Computed values

one K atom on free-standing single-layer 1H-MoS₂ with 3 vacant S columns around one ring, relaxed adsorbed position, 75 atoms per periodic cell of the sheet by r2SCAN+rVV10 → HOMO energy referenced to vacuum at the atom-bearing face -5.02 eV, absolute LUMO level on the vacuum scale, atom side -4.54 eV
α-alumina, (Si_{Al} + Oᵢ) complex, lowest-energy configuration for each charge state by DD-r2SCAN (remark: not checked against measurements) → relaxation volume (charge state +1, electron reservoir at the VBM) 7.3 Å³, relaxation volume in charge state +1 with the Fermi level at the conduction band minimum 15.4 Å³, change in formation energy per unit tensile biaxial strain in the (001) plane for charge state +1 with the Fermi level at the valence band maximum -172 meV/%, rate of change of the formation energy with uniaxial-stress tensile strain along [100], q = +1, Fermi energy at the valence band edge, lowest value over orientations -140 meV/%, max ∂E_form/∂ε for [100] uniaxial stress, tension positive, maximum taken over orientations, charge state q = +1, εF = VBM 10 meV/%
an isolated pair of neutral In and Pb atoms, lowest electronic state found, classical scattering by the repulsive part of the potential, by centre-of-mass energy by scalar-relativistic ωB97M-V (remark: not checked against measurements) → σm at 100 eV 5.89 Å², σm at 300 eV 3.91 Å², σm at 1000 eV 2.27 Å², σm at 3000 eV 1.27 Å²
pristine MgO (100) facet, O atom (bonded to H and O, and to Mg of the surface; donating an H bond to O; one of 2 alike) of intact adsorbed H2O2, surface concentration Γ = 0.71 nm⁻² by r2SCAN ΔSCF on r2SCAN+rVV10 geometries → O 1s XPS shift due to initial-state effects, measured from the substrate's own peak 3.24 eV
gas-phase reaction AsH2(NCO) → AsH + HNCO by r2SCAN-D4//PBE0-D3(BJ) (remark: not checked against measurements) → ΔH_298K for the reaction 134.6 kJ mol⁻¹
amorphous InGaZnO₄ generated with a cooling rate of 3 K/ps, O atom (bonded to 1 In, 1 Ga and 2 Zn; 2.55 Å from the defect) at interstitial H (charge -1; as H on metal; nearest metals Zn at 1.8 Å, Zn at 2.0 Å, Ga at 2.0 Å, Ga at 2.8 Å and Zn at 3.1 Å) by r²SCAN (remark: not checked against measurements; a learned potential made the glass; usually not the lowest form at this charge; without the cell's charged background, about 0.2 eV higher per unit of positive charge; with the core hole its sign may differ) → ΔEB(O 1s, initial state) with respect to the pristine-film O average -0.28 eV, O 1s BE shift (initial state only, same atom, defective minus pristine) -0.39 eV
the gas-phase ligand exchange RhCl3 + BH3 → RhHCl2 + BH2Cl by ωB97X-D3(BJ) → newly formed Rh–H bond distance in product 1 1.51 Å, Mayer bond order of the new Rh-H bond in the first product 0.94, Hirshfeld charge of Rh in the first product 0.44 e
the gas-phase dissociative ionization e⁻ + ZnMePh → ZnPh + CH3⁺ + 2 e⁻ by r2SCAN-D4//ωB97X-D3(BJ) (remark: not checked against measurements) → thermodynamic threshold energy at 0 K 13.08 eV
F-terminated amorphous SiO₂ (4.1 F nm⁻²), reaction F* + BuSH → SBu* + HF (BuSH = butanethiol), 10 Pa gas pressure, 1.45 nm² cell by transition-state theory on ωB97M-V//r2SCAN+rVV10 (remark: r2SCAN+rVV10 missed its lab check on sticking probabilities; one patch of a glass that a learned potential made; the slab has a lower form; with estimated vibrations) → lg(r_net / s⁻¹) per site, competing pathways excluded, T = 150 °C -16.3, lg(r_net / s⁻¹) per site, competing pathways excluded, T = 250 °C -13.3, lg(r_net / s⁻¹) per site, competing pathways excluded, T = 350 °C -11.2, lg(r_net / s⁻¹) per site, competing pathways excluded, T = 450 °C -9.7
H-transfer step from adsorbed C₂H₅ to the Ir(211) surface, C₂H₅* → C₂H₄* + H* by harmonic transition-state theory on r2SCAN+rVV10//rev-vdW-DF2 (remark: the same calculation in rev-vdW-DF2 missed its lab check on barriers) → log10 of the forward rate constant in s⁻¹ at 200 °C 10.3, log10 of the forward rate constant in s⁻¹ at 300 °C 10.8, log10 of the forward rate constant in s⁻¹ at 400 °C 11.1, base-10 logarithm of the per-site reverse rate constant in s⁻¹ at 300 °C and unit coverages 3.7
O interstitial solute at the 64° (8 9̄ 1 12)/(3 2 5̄ 1̄8) asymmetric GB in hcp-Ru, rank 64 among 159 sites, lowest MLIP energy first, solute density 0.8 nm⁻² by LAK + Landauer transport (remark: the same calculation in r2SCAN missed its lab check on pure metals' clean boundaries) → segregation-induced change in GB specific resistance -0.006 fΩ m², specific resistance 0.693 fΩ m², mean electron reflection probability for incidence from the (8 9̄ 1 12) grain 53.6 %, mean electron reflection probability for incidence from the (3 2 5̄ 1̄8) grain 55.5 %, areal Landauer conductance 0.7874 ×10¹⁵ S/m²
β-Si₃N₄ (0001) facet functionalized with NH₂ at 6.0/nm² and NH at 6.0/nm², C atom (in C6O6W; bonded to O and W, and to N of the surface) of reacted W(CO)6 (turned into C6H2NO6W (with NH2 from the slab, on Si)), surface concentration Γ = 0.67 nm⁻² by r2SCAN on r2SCAN+rVV10 geometries (remark: other products may be lower) → ground-state q_Bader(C) 1.07 e
Ta(HF)(NH)F₂ adsorbed on the nitrogen-terminated (101̄1) face of epsilon-phase TaN by rev-vdW-DF2 (remark: some starts fell apart, so it may be short-lived) → shortest Ta–N bond length between adsorbate and surface 2.09 Å, shortest bond from adsorbate Ta to surface Ta 2.73 Å, shortest F–Ta bond length between adsorbate and surface 2.17 Å, shortest N–Ta bond length between adsorbate and surface 2.19 Å, longest Ta–F bond in the adsorbed species 2.49 Å, F-H bond length of the adsorbed species 0.95 Å
surface-hydroxylated m-HfO₂(1̄11) (2.3 OH_t and 2.3 OH_br per nm²), surface Hf atom (bonded to 6 O, and to Cl of the adsorbate; 1.6 Å below the adsorbate-free surface's top heavy atom; one of 2 alike) beside intact adsorbed HfCl4, surface concentration Γ = 0.76 nm⁻² by HSE06 ΔSCF on r2SCAN+rVV10 geometries (remark: its lab check passed, but had no case like this; partly dissociated, with a bond stretched by over 18%; at best metastable, as a reacted form is lower; a bond of the surface opens; less sure for a transition metal in a compound) → XPS chemical shift of Hf 4f7/2 from the substrate component 0.20 eV
silicon-doped Hf₀.₅Zr₀.₅O₂ in the polar Pca2_1 phase, Si on 6.25% of cation sites, epitaxial constraint: polar phase (111), biaxial strain -1%, orientation of lowest energy for this phase, 1 SQS, Hf₁₅Zr₁₅Si₂O₆₄ by GGA-PBEsol (remark: not checked against measurements) → theoretical band gap Eg (counting any defect levels) 4.0 eV
diamond cubic Si (space group Fd-3m), interstitial Re, charge -1, spin 1, about Td symmetry, nucleus: Si with 4 Si at 2.35 to 2.36 Å, 8.17 Å from the atom with the most spin, mean of 12 alike by r2SCAN on HSE06 geometries (remark: sensitive to the k-mesh; the isotropic part lacks core polarization) → ²⁹Si Fermi contact term -3.63 MHz, anisotropic part b of the silicon-29 hyperfine interaction (where A∥ = a + 2b) -0.25 MHz
O vacancy close to the o-Hf₀.₅Zr₀.₅O₂(100)/a-SiO₂ heterointerface, 0.3 Å into the orthorhombic Hf0.5Zr0.5O2 from interface 1, at a site bonded to 1 Hf + 1 Si + 1 Zr by HISS (remark: one site in one model; the same calculation in HSE06 missed its lab check) → Fermi energy, from the orthorhombic Hf₀.₅Zr₀.₅O₂ VBM, at which charge states +2 and 0 are equally stable 4.54 eV, Fermi energy, from the orthorhombic Hf₀.₅Zr₀.₅O₂ VBM, at which charge states 0 and -1 are equally stable 5.72 eV, Fermi energy, from the orthorhombic Hf₀.₅Zr₀.₅O₂ VBM, at which charge states -1 and -2 are equally stable 5.80 eV
As–Tc pair (neutral atoms, isolated), lowest electronic state found, head-on collision, vs. center-of-mass energy by scalar-relativistic Hartree-Fock (remark: not checked against measurements) → turning-point distance for a collision energy of 1000 eV 0.624 Å, turning-point distance for a collision energy of 3000 eV 0.4504 Å
4H-SiC (space group P63mc), Sn on Si's site, 4H polytype, hexagonal (h) Si site, neutral by r²SCAN → d(Sn–C) for the 4 closest C atoms 2.09 Å, Sn–C stretching force constant for the 4 nearest C neighbors 12.5 eV/Å²
Al-terminated RuAl(100) slab with Mo substituted at one Al site 5.8 Å below the surface by r2SCAN+rVV10 on rescaled rev-vdW-DF2 geometries (remark: the same calculation in rev-vdW-DF2 missed its lab check on pure metals) → substitution energy of Mo for Al relative to bulk Mo and bulk Al 0.55 eV
In-Ga-Zn oxide (amorphous, 5:1:6 metal atomic ratio), O atom (bonded to 2 In and 2 Zn at 1.99 to 2.29 Å), defect-free, melt-quenched sample 1 by LAK on r2SCAN geometries (remark: such values missed their lab check; a learned potential made the glass) → electric quadrupole coupling constant C_Q of the O-17 nucleus -2.52 MHz
SiHF₃ adsorbate on Rh(211) by detailed balance with unit sticking on optB88-vdW//rev-vdW-DF2 (remark: the same calculation in rev-vdW-DF2 missed its lab check on binding energies; some starts fell apart, so it may be short-lived) → desorption rate constant at 200 °C, log10(k/s⁻¹) 12.4, desorption rate constant at 300 °C, log10(k/s⁻¹) 12.7, desorption rate constant at 400 °C, log10(k/s⁻¹) 13.0
the reaction C2H2* → 2 CH* on Al-terminated γ-TiAl(110) by rev-vdW-DF2 (remark: this method missed its lab check) → forward activation barrier from the adsorbed reactant 0.31 eV, transition-state level on the energy profile, with the gas-phase reactant as zero -2.36 eV
gaseous SiFBr2I, name: dibromofluoroiodosilane by ωB97X-D3(BJ) → bond angle ∠(F–Si–I) 109 °
the aqueous cleavage of the In-O bond of [In(OH)3-OSi(OH)3]⁻ (a cluster model of a silicate of In) by water, 3 further explicit waters, in pure water, hydrolysis by PBE0-D3(BJ)/SMD//B3LYP-D4 (remark: this method missed its lab check; the metal has fewer neighbors than in many solids, so may react far more easily than its film; the metal may hold too few waters; ωB97M-V's barriers on metals are below measured ones; forms with a further bridge, which can be much lower, were left out) → Δ‡G at 25 °C (greatest increase from the reactants or any preceding local minimum) 18.4 kJ mol⁻¹, log10(k_Eyring/s⁻¹) per bond at 25 °C in pure water 9.6
reaction Mo(C6H6)2* → Mo(cyclo[CCHCHCHCHCH])(C6H6)* + H* on Mo(110) by harmonic transition-state theory on optB88-vdW//rev-vdW-DF2 (remark: the same calculation in rev-vdW-DF2 missed its lab check on barriers) → log10 of the forward rate constant in s⁻¹ at 200 °C 7.4, log10 of the forward rate constant in s⁻¹ at 300 °C 8.5, log10 of the forward rate constant in s⁻¹ at 400 °C 9.2, base-10 logarithm of the per-site reverse rate constant in s⁻¹ at 300 °C and unit coverages -22.5, log10 of the probability of reaction per surface impingement from the gas at 300 °C 0.0
amorphous In-Ga-Zn oxide (In:Ga:Zn = 1:1:4), Zn atom (neighbours O at 1.88, 1.91 and 1.93 Å; nearest metal Zn at 2.87 Å; 2.27 Å from the defect) at an O vacancy (charge +1; the missing O was bonded to 4 Zn; nearest metals Zn at 1.9 Å, Zn at 2.1 Å, Zn at 2.3 Å, Zn at 3.1 Å and In at 3.5 Å) by LAK on r2SCAN geometries (remark: a learned potential made the glass; this form is never the stable one in HSE06) → local s spin magnetization inside the PAW sphere 0.000 electrons, np↑ − np↓ within the atomic PAW sphere 0.007 electrons, d spin density integrated over the atom's PAW sphere 0.015 electrons
m-phase ZrO₂ (P21/c) with a cerium content of 6.25% of all cations, epitaxial constraint: polar phase (001), biaxial strain -2%, orientation of lowest energy for this phase, 1 SQS, Zr₃₀Ce₂O₆₄ by r²SCAN (remark: not checked against measurements) → theoretical band gap Eg (counting any defect levels) 2.6 eV
gas-phase reaction WO2HBr → WO2 + HBr by transition-state theory on PBE0-D3(BJ) (remark: not checked against measurements; the saddle lies below the separated products) → log10 of the first-order rate coefficient at the high-pressure limit, in s⁻¹, at 200 °C -24.7, log10 of the first-order rate coefficient at the high-pressure limit, in s⁻¹, at 300 °C -17.5, log10 of the first-order rate coefficient at the high-pressure limit, in s⁻¹, at 400 °C -12.4
V_O filled by two H in amorphous In-Ga-Zn-O, In:Ga:Zn = 2:1:1, Fermi level at the conduction band minimum (CBM), statistics over 8 possible electron trap sites by HISS (remark: a learned potential made the glass; not checked against measurements) → percentage of sites with q = +2 as the lowest-energy charge state 100 %
N_O in amorphous In-Ga-Zn-O (In:Ga:Zn = 1:2:1), defect with q = 0, N coordination: 2 × Ga (1.88, 1.91 Å) + 1 × In (2.11 Å) by r²SCAN (remark: a learned potential made the glass) → net charge on that N (Bader partitioning) -1.19 e
H interstitial near the amorphous ZrO₂/amorphous Al₂O₃ interface, site in a-ZrO₂ at 5.8 Å from interface no. 2, bound to 1 O in the +1 state and to 2 Zr in the -1 state by HSE (remark: one site in one model; the H stays a proton, with its electrons on the stack's own atoms) → M_tot (spin) for charge state 0 1 μB, minimum bond length at the H atom (H–O bond), charge state 0 0.979 Å, IAO-based partial atomic charge on H at total charge 0 0.35 e, largest atomic Hirshfeld spin population, on Zr, charge state 0 0.35 μB